amorphous InGaZnO4 quenched at 3 K/ps, O atom (of a hydroxyl; neighbours Zn at 1.97 Å (which has 4 O), Zn at 2.05 Å (4 O), In at 2.23 Å (6 O); H at 0.988 Å; 0.99 Å from the defect) at interstitial H (charge +1; as a hydroxyl; nearest metals In at 2.3 Å, Zn at 2.4 Å, Zn at 2.4 Å, Ga at 2.7 Å and In at 2.8 Å) | r2SCAN ΔSCF (remark: a learned potential made the glass; includes a lasting rearrangement of the glass; without the cell's charged background, about 0.2 eV higher per unit of positive charge) | core-level O 1s binding-energy shift (relative to its element's mean in the defect-free film) 1.22 eV
SiO2 on (001) silicon (model 3), O atom (bonded to 2 Si at 1.61 to 1.66 Å with an angle of 133°; 5.2 Å from the defect's centre; 1.6 Å into the amorphous SiO2 from the interface) at a regular Si-Si bond with added F (charge -1; 0.4 Å into the Si from the interface) in a stack | r2SCAN ΔSCF on HSE06 geometries (remark: atoms' shifts narrowly missed their lab check; one small model of the interface; the passivant doesn't stay bonded at the defect; the named bond stays whole, and another breaks) | core-level O 1s binding-energy shift (relative to the same atom without the defect) -0.63 eV
amorphous multicomponent oxide with In, Ga and Zn cations in a mole ratio of 3:1:2, O atom (of those within 4 Å) whose 1s level changes most at an O vacancy (charge +2) | r2SCAN ΔSCF (remark: not checked against measurements; a learned potential made the glass; without the cell's charged background, about 0.2 eV higher per unit of positive charge; some sites include a lasting rearrangement of the glass) | core-level O 1s binding-energy shift (relative to its element's mean in the defect-free film, mean over 21 sites) 0.38 eV | core-level O 1s binding-energy shift (relative to its element's mean in the defect-free film, lowest of 21 sites) -0.47 eV | core-level O 1s binding-energy shift (relative to its element's mean in the defect-free film, highest of 21 sites) 1.21 eV | core-level O 1s binding-energy shift (relative to its element's mean in the defect-free film, mean over the 3 sites where it's bonded to 2 In, 1 Ga and 1 Zn) 0.46 eV | core-level O 1s binding-energy shift (relative to its element's mean in the defect-free film, mean over the 3 sites where it's bonded to 2 In and 2 Zn) 0.52 eV | core-level O 1s binding-energy shift (relative to its element's mean in the defect-free film, mean over the 3 sites where it's bonded to 3 In) -0.17 eV
monoclinic hafnia, H at an interstitial site (H_i), charge -1, atom: O with 4 Hf at 2.09 to 2.30 Å, 2.2 Å from the defect | PBEsol ΔSCF on r2SCAN geometries (remark: such values missed their lab check) | core-level O 1s binding-energy shift (relative to the same site in the perfect crystal) -0.52 eV | core-level O 1s binding-energy shift (relative to the mean over O's sites in the perfect crystal) -0.28 eV
(101)-oriented α-cristobalite SiO2 with a single-silanol surface concentration of 4.9 × 10¹⁴ cm⁻², O atom (in a molecule with no bond to the surface; bonded to C; accepting 2 H bonds from O) of intact adsorbed butanal, adsorbate coverage of 0.61 per nm² | r2SCAN ΔSCF on r2SCAN+rVV10 geometries (remark: not checked against measurements; at best metastable, as a reacted form is lower) | core-level O 1s binding-energy shift (relative to O bonded to C in gaseous butanal) 0.54 eV | initial-state part of the O 1s shift (relative to O bonded to C in gaseous butanal) 1.51 eV | final-state (screening) part of the O 1s shift (relative to O bonded to C in gaseous butanal) -0.97 eV
non-crystalline Ga-Zn oxide of metal composition Ga:Zn = 5:1, O atom (neighbours Ga at 1.82 Å (which has 4 O), Ga at 1.83 Å (4 O), Zn at 2.11 Å (5 O); 2.65 Å from the defect) at an O vacancy (charge +2; the missing O was bonded to 3 Ga; nearest metals Ga at 2.3 Å, Ga at 2.3 Å, Ga at 2.6 Å, Ga at 2.8 Å and Ga at 3.5 Å) | LAK ΔSCF on r2SCAN geometries (remark: not checked against measurements; a learned potential made the glass; without the cell's charged background, about 0.2 eV higher per unit of positive charge) | core-level O 1s binding-energy shift (relative to its element's mean in the defect-free film) -0.23 eV
clean Ru(0001), O atom (bonded to C, and to Ru of the surface) of intact adsorbed HCOOH, adsorbate coverage of 0.99 per nm² | RPBE ΔSCF on r2SCAN+rVV10 geometries (remark: not checked against measurements; at best metastable, as a reacted form is lower) | core-level O 1s binding-energy shift (relative to O bonded to C in gaseous HCOOH, after adding the adsorbate-free surface's work function) -1.68 eV
non-crystalline Y2O3 layer over a non-crystalline SiO2 underlayer, O atom (bonded to 1 Si at 1.61 Å and 3 Y at 2.33 to 2.79 Å; at the interface) in a stack | PBEsol ΔSCF on HSE06 geometries (remark: atoms' shifts narrowly missed their lab check; one small model of the interface) | core-level O 1s binding-energy shift (relative to the mean line inside the amorphous Y2O3) 2.08 eV | initial-state part of the O 1s shift (relative to the mean line inside the amorphous Y2O3) 1.17 eV | final-state (screening) part of the O 1s shift (relative to the mean line inside the amorphous Y2O3) 0.91 eV
amorphous multicomponent oxide with In, Ga and Zn cations in a mole ratio of 2:1:1, O atom (of a hydroxyl; neighbours Ga at 1.92 Å (which has 5 O), Zn at 2.03 Å (5 O), In at 2.35 Å (4 O); H at 0.975 Å; 0.98 Å from the defect) at interstitial H (charge -1; as a hydroxyl; nearest metals Ga at 2.4 Å, Zn at 2.6 Å, Ga at 2.6 Å, Ga at 2.6 Å and In at 2.9 Å) | HSE06 ΔSCF on r2SCAN geometries (remark: a learned potential made the glass; the structure isn't a minimum in HSE06; metals trap two of the electrons, and in HSE06 such forms are almost never as stable as charge +1; includes a lasting rearrangement of the glass; without the cell's charged background, about 0.2 eV higher per unit of positive charge) | core-level O 1s binding-energy shift (relative to its element's mean in the defect-free film) 2.52 eV
Ga2O3 with an amorphous structure, O atom (of a hydroxyl; neighbours Ga at 1.84 Å (which has 4 O), Ga at 1.94 Å (3 O); H at 1.044 Å; 1.04 Å from the defect) at interstitial H (charge -1; as a hydroxyl; nearest metals Ga at 2.5 Å, Ga at 2.6 Å, Ga at 2.6 Å, Ga at 2.7 Å and Ga at 3.0 Å) | HSE06 ΔSCF on r2SCAN geometries (remark: a learned potential made the glass; metals trap two of the electrons, and in HSE06 such forms are almost never as stable as charge +1; without the cell's charged background, about 0.2 eV higher per unit of positive charge) | core-level O 1s binding-energy shift (relative to its element's mean in the defect-free film) 0.31 eV
amorphous multicomponent oxide with In, Ga and Zn cations in a mole ratio of 1:3:2, O atom (of a hydroxyl; neighbours Ga at 2.05 Å (which has 5 O), In at 2.28 Å (5 O), In at 2.34 Å (6 O); H at 0.991 Å; 0.99 Å from the defect) at interstitial H (charge +1; as a hydroxyl; nearest metals Ga at 2.4 Å, Zn at 2.6 Å, In at 2.6 Å, Ga at 2.7 Å and Zn at 2.9 Å) | LAK ΔSCF on r2SCAN geometries (remark: a learned potential made the glass; without the cell's charged background, about 0.2 eV higher per unit of positive charge) | core-level O 1s binding-energy shift (relative to its element's mean in the defect-free film) 1.49 eV
amorphous Si3N4 slab terminated by NH2 (4.3 nm⁻²) and NH (4.3 nm⁻²), O atom (bonded to Ru, and to N of the surface) of intact adsorbed RuO4, adsorbate coverage of 0.86 per nm² | HSE06 ΔSCF on r2SCAN+rVV10 geometries (remark: not checked against measurements; one small patch, and a learned potential made the glass; the surface is metastable, as it has a lower form; a bond of the surface opens; less sure, as electrons probably drifted into a level that the hole pulls down) | core-level O 1s binding-energy shift (relative to O bonded to Ru in gaseous RuO4) -3.16 eV